KNdSe2 (potassium neodymium selenide) (R-3m)
functional: HISS
highest spin moment of any atom: 2.997 μ_B

KRuO3 (potassium ruthenium oxide) (P21/m)
functional: DFT-HSE06
highest spin moment of any atom: 0.515 μ_B

Sr2RuGaO6 (strontium ruthenium gallium oxide) (Fm-3m)
functional: DFT-r2SCAN
remark: not the ground state
highest spin moment of any atom: 1.734 μ_B

Re3Se4Te2 (P-3m1)
functional: r2SCAN+rVV10
remark: doubtful: differences from other cells or methods may come from unequal k-meshes, smearings or other settings
highest spin moment of any atom: 1.382 μ_B

FeGeK2Te4 (I-42m), uniaxial strain ε = -0.5% along [001]
functional: WC
highest spin moment of any atom: 3.142 μ_B

NaTlFe2Te4 (sodium thallium iron telluride) (C2)
functional: PBE0
highest spin moment of any atom: 3.382 μ_B

A-gadolinium oxide, under biaxial strain of -3.6% in the (10-10) plane
functional: TASK
highest spin moment of any atom: 6.744 μ_B

NaEuS2 (R-3m)
functional: DFT-HSE06
highest spin moment of any atom: 6.127 μ_B